Computed values

Calculations on interstitial H near the interface of amorphous ZrO2 on amorphous Al2O3 (3.3 Å into the amorphous ZrO2 from interface 1, bonded to 1 O at charge +1, bonded to 2 Zr at charge -1) with HSE (remark: one site in one model; a metastable level; this method missed its lab check; includes rebonding) yield a vertical CTL (0 → -1) referenced to the VBM of a-ZrO2 of 4.13 eV, a reorganization energy in the final charge state, q = 0 → -1 of 2.19 eV, a vertical CTL (-1 → 0) referenced to the VBM of a-ZrO2 of 0.36 eV, a reorganization energy in the final charge state, q = -1 → 0 of 1.58 eV and a ΔQ (0/-1) of 7.4 amu^½ Å.